r²SCAN+rVV10 on rev-vdW-DF2 geometries gives an ordered monolayer of the carboxylic acid C7HF5O2 (R-COOH → RCOO* + ½ H2, R = pentafluorophenyl) on pristine Au(111) (molecules packed at 2.75 per nm², 1 to a cell) (remark: not checked against measurements; without the herringbone reconstruction) a SAM formation energy per molecule vs the unfunctionalized surface and gas-phase precursor (negative if exothermic) of -0.16 eV and a work function Φ of the uncoated substrate of 5.28 eV.